First-principles data

V₂AlC in P6₃/mmc, No. 194, Zr diffusing by the vacancy mechanism, on Al's site, paired with a vacancy of Al by r2SCAN => magnetic moment of Zr (at the transition state) 0 μB, relaxation volume (at the transition state) 8.2 Å³, shortest Zr-V distance (at the transition state) 2.68 Å, shortest Zr-Al distance (at the transition state) 2.83 Å